DFT results

DFT (PBE) gives Na2TaNbS6 in R3 an electron effective mass of 0.51 m_0.

r2SCAN+D3(BJ) gives a 2D sheet of W2Se3S in Cm, No. 8 (thickness of 2 layers) an electron effective mass of 0.43 m_0.

PBE+D3(BJ) gives a 2D sheet of beta-GaS in P6_3/mmc, No. 194 (thickness of 4 layers) an electron effective mass of 0.50 m_0.

r2SCAN+D3(BJ) predicts that Ga2TeSe in P6_3mc, No. 186 (remark: doubtful) has an electron effective mass of 0.14 m_0.

DFT (PBE) predicts that In2SeS in Pmn2_1, No. 31 has an electron effective mass of 0.33 m_0.

DFT-LDA predicts that Ga4LiNa3S8 in P-4, No. 81 has an electron effective mass of 0.29 m_0.

DFT (PBE) predicts that Al2InScO6 in Cm, No. 8 has an electron effective mass of 0.39 m_0.

DFT (PBEsol) gives KAgSiO3 in C2/c an electron effective mass of 0.43 m_0.